Compound & System & Theory & Remark & Hirshfeld moment of Zr [μB] & Net spin moment [μB] \\
\hline
single Zr atom on freestanding 1T-HfS$_{2}$ monolayer with two S vacancies at nearest sites on opposite faces & TS for passing through the sheet & r2SCAN+rVV10 & the spin state depends on the k-mesh & 0.46 & 2 \\